First-principles data

Ca3Pt3NiPd2Ge6 (F222, #22) was studied in DFT (r2SCAN), where its calculated E_gap equals 0.00 eV.
A (10-10)-oriented surface of scandium cobalt germanide ScCoGe (P-62m, #189) (16.5 Å film) was studied in DFT (r2SCAN), where its γ_surf equals 2.16 J/m^2.
Within DFT-PBEsol, the indium bismuth sulfide In3Bi3S8 (R-3m, #166) is found to have a density of states within about 0.4 eV of the Fermi energy of 0.234 states/eV per atom.
Within hybrid DFT (HSE06), mercury replacing gold (HgAu) in Au2ZnAt4 (P-42m, #111) (1 in 8) (remark: doubtful: it includes the strain energy of another functional's geometry) is found to have a substitution energy E_sub of 0.35 eV.